Within PBEsol, Mn3Co2IrGe6 in No. 65 is found to have a mean bond length at the Ir site for 10-fold coordination of 2.517 angstrom.
Within PBEsol, Ir2RuFe6Ni3 in Cmmm is found to have a mean bond length at the Ir site for 10-fold coordination of 2.567 angstrom.